Calculated properties

Formula & Symmetry & System & Theory & Remark & Result \\
\hline
InGaZnO4 & P2/m & Si on Ga's site next to interstitial O, Ga and Zn ordered in rows, charge -1, on the O site with 2 Ga at 1.89 to 1.90 Å and 2 Zn at 1.99 to 2.34 Å, atom: O with 1 Si at 1.66 Å and 2 Zn at 1.93 to 2.09 Å, part of the defect & PBEsol ΔSCF on r²SCAN geometries & such values missed their lab check & O 1s BE shift referenced to the mean over O sites in the pristine host -0.81 eV \\
CH3-functionalized α-cristobalite SiO2(101) with 4.9 Si–CH3 sites/nm² & - & O atom (in C5H8O2; bonded to H and C; donating an H bond to O) of reacted acetylacetone (enol) (turned into C6H11O2 (with CH3 from the slab, on Si)), adsorbed at an areal density of 0.61/nm² & HSE06 ΔSCF on r²SCAN+rVV10 geometries & not checked against measurements; other products may be lower & core-level O 1s binding-energy shift (relative to O bonded to H and C in gaseous Hacac) -0.95 eV \\